Computed values

niobia [Pbam], (010) plane strained biaxially by +0.75% by DFT (PBE) => a-axis lattice constant 5.769 Å, cell length b 12.05 Å, unit-cell parameter c 3.611 Å, theoretical density 3.516 g/cm3, average nearest-neighbor distance 1.856 Å, minimum distance from Nb to its nearest neighbors 1.800 Å; vs measured: unstrained Nb2O5 (phase not stated): density 4.6 g/cm³ (given as specific gravity)
GaBNSb [R3m], under 9 GPa by DFT (PBEsol) => a-axis lattice constant 3.379 Å, unit-cell parameter c 16.98 Å, theoretical density 6.418 g/cm3, average nearest-neighbor distance 1.819 Å, minimum distance from N to its nearest neighbors 1.531 Å, distance from nitrogen to the furthest atom in its first coordination sphere 1.531 Å
VTaS₅ [I4mm], under 2 GPa by DFT (PBEsol) => a-axis lattice constant 6.242 Å, unit-cell parameter c 10.76 Å, theoretical density 3.107 g/cm3, average nearest-neighbor distance 2.190 Å, minimum distance from S to its nearest neighbors 2.131 Å, distance from sulfur to the furthest atom in its first coordination sphere 2.321 Å
Ag9In5 [P3m1] by DFT (PBEsol) => a-axis lattice constant 2.999 Å, unit-cell parameter c 35.29 Å, theoretical density 9.331 g/cm3, average nearest-neighbor distance 2.907 Å
cubic zirconium oxide by DFT (PBE) => a-axis lattice constant 5.118 Å, theoretical density 6.104 g/cm3, average nearest-neighbor distance 2.216 Å; vs measured: a = 5.08 Å (fluorite), density 5.9 g/cm³ (cubic, stabilised with CaO)
PtAgCu2 [R-3m], +1.6% uniaxial strain along [0001] by DFT (PBE) => a-axis lattice constant 2.757 Å, unit-cell parameter c 53.23 Å, theoretical density 12.22 g/cm3, average nearest-neighbor distance 2.712 Å, minimum distance from Pt to its nearest neighbors 2.684 Å, distance from platinum to the furthest atom in its first coordination sphere 2.757 Å
ordered MnS₀.₅Se₀.₅ [R3̄m] by DFT (PBEsol) => a-axis lattice constant 3.654 Å, unit-cell parameter c 17.73 Å, theoretical density 5.370 g/cm3, average nearest-neighbor distance 2.538 Å
zincblende cuprous chloride by DFT (PBE) => a-axis lattice constant 5.426 Å, theoretical density 4.116 g/cm3, average nearest-neighbor distance 2.350 Å, minimum distance from Cu to its nearest neighbors 2.350 Å, distance from copper to the furthest atom in its first coordination sphere 2.350 Å; vs measured: a = 5.416 Å (nantokite), density 4.14 g/cm³ (γ, zincblende)
Rb2K2Se3S3 [Cm] by DFT (PBE) => a-axis lattice constant 10.98 Å, cell length b 7.532 Å, unit-cell parameter c 7.805 Å, theoretical density 2.995 g/cm3, average nearest-neighbor distance 2.688 Å, lattice parameter β (conventional cell) 90.58 °
In₃Sc₄N₇ [R3̄m], R3̄m site ordering, fraction of unlike pairs = 29% by DFT (PBE) => a-axis lattice constant 3.265 Å, unit-cell parameter c 55.40 Å, theoretical density 6.063 g/cm3, average nearest-neighbor distance 2.285 Å
Cu₂AuTi [P4/mmm], (001) plane strained biaxially by -3% by DFT (PBEsol) => a-axis lattice constant 3.050 Å, unit-cell parameter c 5.961 Å, theoretical density 11.14 g/cm3, average nearest-neighbor distance 2.614 Å, minimum distance from Ti to its nearest neighbors 2.607 Å, distance from titanium to the furthest atom in its first coordination sphere 3.050 Å
ordered SnS₀.₅Se₀.₅ [Pmn2₁], ε_[001] = -0.5%, uniaxial by rev-vdW-DF2 => a-axis lattice constant 4.121 Å, cell length b 11.53 Å, unit-cell parameter c 4.374 Å, theoretical density 5.568 g/cm3, average nearest-neighbor distance 2.711 Å, minimum distance from S to its nearest neighbors 2.635 Å
hcp zinc [P6₃/mmc], under 8 GPa by DFT (PBEsol) => a-axis lattice constant 2.564 Å, unit-cell parameter c 4.623 Å, theoretical density 8.251 g/cm3, average nearest-neighbor distance 2.564 Å, minimum distance from Zn to its nearest neighbors 2.564 Å, distance from zinc to the furthest atom in its first coordination sphere 2.745 Å; vs measured: Zn (hex, P63/mmc) at ambient pressure: a = 2.66 Å; Zn (hexagonal close-packed, P63/mmc) at ambient pressure: density 7.14 g/cm³
Sn2CGe [P-4m2] by r2SCAN meta-GGA => a-axis lattice constant 3.930 Å, unit-cell parameter c 5.663 Å, theoretical density 6.113 g/cm3, average nearest-neighbor distance 2.362 Å, minimum distance from Ge to its nearest neighbors 2.564 Å, distance from germanium to the furthest atom in its first coordination sphere 2.564 Å
NiCoGe₂ [Pmc2₁] by DFT (PBE) => a-axis lattice constant 3.417 Å, cell length b 5.950 Å, unit-cell parameter c 5.312 Å, theoretical density 8.085 g/cm3, average nearest-neighbor distance 2.344 Å, minimum distance from Co to its nearest neighbors 2.338 Å
MgZnO2 [P-4m2], +1.2% biaxial strain in the (001) plane by DFT (PBE) => a-axis lattice constant 3.321 Å, unit-cell parameter c 4.464 Å, theoretical density 4.104 g/cm3, average nearest-neighbor distance 1.996 Å, minimum distance from Zn to its nearest neighbors 2.011 Å, distance from zinc to the furthest atom in its first coordination sphere 2.011 Å
CoPtFe₆ [P4/mmm], (110) plane strained biaxially by +3% by DFT (PBEsol) => a-axis lattice constant 4.038 Å, unit-cell parameter c 5.932 Å, theoretical density 10.13 g/cm3, average nearest-neighbor distance 2.481 Å, minimum distance from Co to its nearest neighbors 2.457 Å, distance from cobalt to the furthest atom in its first coordination sphere 2.457 Å
CrVSc₂C₄ [Pmmn] by DFT (PBE) => a-axis lattice constant 3.278 Å, cell length b 9.081 Å, unit-cell parameter c 5.665 Å
ordered W₀.₅Mo₀.₅O₃ [P4cc], under 7.5 GPa by DFT (PBEsol) => a-axis lattice constant 5.066 Å, unit-cell parameter c 7.755 Å, theoretical density 6.270 g/cm3, average nearest-neighbor distance 1.812 Å, minimum distance from Mo to its nearest neighbors 1.719 Å, distance from molybdenum to the furthest atom in its first coordination sphere 1.879 Å
Ni₈CN [P4/mmm] by DFT (PBEsol) => a-axis lattice constant 3.681 Å, unit-cell parameter c 7.351 Å, theoretical density 8.263 g/cm3, average nearest-neighbor distance 1.985 Å
Al₅Cu₃ [Pm], ε_[100] = -1%, uniaxial by DFT (PBE) => a-axis lattice constant 4.533 Å, cell length b 2.801 Å, unit-cell parameter c 9.232 Å, theoretical density 4.686 g/cm3, average nearest-neighbor distance 2.624 Å, minimum distance from Al to its nearest neighbors 2.563 Å
gold monochloride, two-dimensional (2D) nanosheet by DFT (PBE) => a-axis lattice constant 6.138 Å
ordered Hf₀.₅Zr₀.₅N [P6̄m2] by DFT (PBE) => a-axis lattice constant 3.171 Å, unit-cell parameter c 5.469 Å, theoretical density 10.38 g/cm3, average nearest-neighbor distance 2.278 Å
ZnCuO₂ [Cm], under 12 GPa by DFT (PBEsol) => a-axis lattice constant 11.58 Å, cell length b 3.061 Å, unit-cell parameter c 5.385 Å, theoretical density 6.267 g/cm3, average nearest-neighbor distance 1.888 Å, d_min(Cu–any atom) 1.861 Å
W₂HfN₃ [P2/m], under 2.5 GPa by DFT (PBE) => a-axis lattice constant 5.267 Å, cell length b 3.072 Å, unit-cell parameter c 7.903 Å, theoretical density 15.28 g/cm3, average nearest-neighbor distance 2.158 Å, minimum distance from Hf to its nearest neighbors 2.210 Å
AsNbO₄ [Pmn2₁] by PBE+D3(BJ) => a-axis lattice constant 3.933 Å, cell length b 7.262 Å, unit-cell parameter c 6.237 Å, theoretical density 4.322 g/cm3, average nearest-neighbor distance 1.853 Å, minimum distance from O to its nearest neighbors 1.759 Å
2H-SnS2 [P-3m1], -1.2% biaxial strain in the (0001) plane by PBE+D3(BJ) => a-axis lattice constant 3.623 Å, unit-cell parameter c 5.859 Å, theoretical density 4.558 g/cm3, average nearest-neighbor distance 2.570 Å, minimum distance from S to its nearest neighbors 2.570 Å, distance from sulfur to the furthest atom in its first coordination sphere 2.570 Å; vs measured: unstrained SnS2 (berndtite, P-3m1): density 4.5 g/cm³ (synthetic); unstrained SnS2 (hexagonal, P-3m1): a = 3.65, c = 5.88 Å
ordered AlP₀.₅As₀.₅ [R3m], ε_[0001] = -0.5%, uniaxial by DFT (PBEsol) => a-axis lattice constant 3.944 Å, unit-cell parameter c 19.20 Å, theoretical density 3.078 g/cm3, average nearest-neighbor distance 2.388 Å, minimum distance from Al to its nearest neighbors 2.363 Å, distance from aluminum to the furthest atom in its first coordination sphere 2.449 Å
Al₆Co₂Pt [P4/mmm], under 6 GPa by DFT (PBE) => a-axis lattice constant 4.125 Å, unit-cell parameter c 8.052 Å, theoretical density 5.755 g/cm3, average nearest-neighbor distance 2.439 Å, minimum distance from Al to its nearest neighbors 2.427 Å, distance from aluminum to the furthest atom in its first coordination sphere 2.917 Å
Hf3Zr2C2N3 [R3m] by DFT (PBE) => a-axis lattice constant 3.260 Å, unit-cell parameter c 39.89 Å, theoretical density 10.64 g/cm3, average nearest-neighbor distance 2.282 Å, minimum distance from N to its nearest neighbors 2.251 Å, distance from nitrogen to the furthest atom in its first coordination sphere 2.372 Å
Ni₃PdCo₂ [P3m1], (0001) plane strained biaxially by -3% by DFT (PBEsol) => a-axis lattice constant 2.449 Å, unit-cell parameter c 12.44 Å, theoretical density 10.29 g/cm3, average nearest-neighbor distance 2.433 Å, minimum distance from Pd to its nearest neighbors 2.449 Å, distance from palladium to the furthest atom in its first coordination sphere 2.650 Å
Nb2SiN [P4/mmm] by DFT (PBE) => a-axis lattice constant 3.391 Å, unit-cell parameter c 4.868 Å, theoretical density 6.760 g/cm3, average nearest-neighbor distance 2.398 Å